| Formula | Space group | Functional | Reflectivity at 450 nm [%] | Reflectivity at 550 nm [%] | Reflectivity at 633 nm [%] | Reflectivity at 650 nm [%] |
|---|---|---|---|---|---|---|
| NiAuZn | I4mm | r²SCAN | 49 | 53 | 60 | 61 |